First-principles data

Within r2SCAN meta-GGA, orthorhombic RbNd$_2$CuS$_4$ [Cmcm] is found to have a formation energy per atom of -1.90 eV atom⁻¹.
Within r2SCAN meta-GGA, tetragonal Ca$_2$PbI$_6$ [P4$_2$/m] is found to have a formation energy per atom of -1.48 eV atom⁻¹.
orthorhombic K$_3$AgCrO$_5$ [Cmcm] was studied in r2SCAN+U, where its formation energy per atom equals -1.70 eV atom⁻¹.
cubic Cu$_2$MgO$_4$ [Fd$\bar{3}$m] was studied in r2SCAN+rVV10, where its formation energy per atom equals -1.32 eV atom⁻¹.
rhombohedral LaAuO [R$\bar{3}$m] was studied in DFT (PBE), where its formation energy per atom equals -2.15 eV atom⁻¹.
trigonal LiMgAlF$_6$ [P312] was studied in r2SCANh, where its formation energy per atom equals -3.76 eV atom⁻¹.
Within r2SCAN+rVV10, orthorhombic Sr$_2$Ni$_2$GeP [Pnma] is found to have a formation energy per atom of -0.77 eV atom⁻¹.
Rb2KAgO2 [Ibam] was studied in r2SCAN meta-GGA, where its formation energy per atom equals -0.99 eV atom⁻¹.